LiSrZnF6 (P312) | mBEEF (remark: doubtful: a missing or small moment may come from starting with too little spin, or none) | mean density of states in a window of roughly ±0.2 eV centred on E<sub>F</sub>: 1.046 states/eV per atom
Ca2CuIn (P4/mmm), on the lattice of Ca2AgIn | PBEsol | mean density of states in a window of roughly ±0.2 eV centred on E<sub>F</sub>: 0.709 states/eV per atom | Drude ħω_p (rms average over x, y and z): 5.405 eV | ω<sub>p</sub> (basal plane): 5.732 eV | Drude plasma energy ħω_p along the c axis: 4.685 eV | orientationally averaged ρλ figure of merit: 12.03 10⁻¹⁶ Ω m² | bulk resistivity × MFP, basal plane: 11.76 10⁻¹⁶ Ω m²
L12 Fe<sub>3</sub>Ga, +1% biaxial strain in the (001) plane | HSE06 | mean density of states in a window of roughly ±0.2 eV centred on E<sub>F</sub>: 0.471 states/eV per atom | spin polarisation near the Fermi level: -46.17 % | maximum site-projected spin moment: 3.036 Bohr magnetons | energy difference ΔE with respect to the unstrained lattice: -5.909 meV per atom | average in-plane normal stress (+ tensile, − compressive): -4.460 GPa; vs experiment: unstrained Fe3Ga (Fm-3m): ordered moment = 1.5 μB (for Fe, 298 K, site A)
Mo<sub>4</sub>Cu<sub>3</sub>Pt (Cmm2), on the lattice of Mo4Ir3Pt | PBEsol | mean density of states in a window of roughly ±0.2 eV centred on E<sub>F</sub>: 0.677 states/eV per atom